Q: What does r2SCAN+rVV10 give for Eu2SnF6 (europium tin fluoride) [P-3m1, No. 164]?
A: The peak separation of the ¹¹⁹Sn quadrupole doublet is 0.15 mm/s.

Q: What does r2SCAN+rVV10 give for Na4SnO3 (sodium tin oxide) [Cc, No. 9]?
A: The peak separation of the ¹¹⁹Sn quadrupole doublet is 1.42 mm/s.